Simulation summary

GGA-PBEsol gives Na2ZnSnO4 [P-1] (remark: doubtful) an orientationally averaged effective hole mass (harmonic average) of 2.801 m_e. LDA predicts that Mg4SnGeSi2O12 [P1] (ε_biax = +1% in the (100) plane) (remark: doubtful) has an orientationally averaged effective hole mass (harmonic average) of 4.118 m_e. PBE+D3(BJ) gives Al4TeSe2S [P3m1] an orientationally averaged effective hole mass (harmonic average) of 0.309 m_e. GGA-PBEsol gives In2GaAl3N6 [Cm] (+3% shear deformation between [100] and [010]) (remark: doubtful) an orientationally averaged effective hole mass (harmonic average) of 1.138 m_e. r²SCAN gives K2GeF6 [P-3m1] (+1.5% uniaxial strain along [0001], other dimensions held) (remark: doubtful) an orientationally averaged effective hole mass (harmonic average) of 6.699 m_e. r²SCAN gives YPaO4 [I41/amd] (+1.5% biaxial strain in the (001) plane) an orientationally averaged effective hole mass (harmonic average) of 1.113 m_e, a strain energy of 7.941 meV atom⁻¹ and a direction-averaged in-plane stress σip (positive for tension) of 6.456 GPa. LDA predicts that wurtzite-derived MgGeN2 (ε_biax = -3% in the (001) plane) has an orientationally averaged effective hole mass (harmonic average) of 0.668 m_e, a strain energy of 24.77 meV atom⁻¹ and a direction-averaged in-plane stress σip (positive for tension) of -11.83 GPa. PBE+D3(BJ) predicts that ZnSnO3 [R3c] (ε_biax = +1% in the (0001) plane) (remark: doubtful) has an orientationally averaged effective hole mass (harmonic average) of 3.412 m_e. LDA gives rorisite (CaFCl) [P4/nmm] (+3.6% biaxial strain in the (100) plane) (remark: doubtful) an orientationally averaged effective hole mass (harmonic average) of 1.542 m_e. r²SCAN gives In2PAs [P3m1] an orientationally averaged effective hole mass (harmonic average) of 0.080 m_e. GGA-PBEsol predicts that InGaAlP3 [Cm] (+1% uniaxial strain along [010], other dimensions held) has an orientationally averaged effective hole mass (harmonic average) of 0.235 m_e, a strain energy of 0.904 meV atom⁻¹ and a longitudinal stress in uniaxial tension (+) or compression (−) of 1.399 GPa. TASK gives Ge2SSe [Pmn2_1] an orientationally averaged effective hole mass (harmonic average) of 0.300 m_e.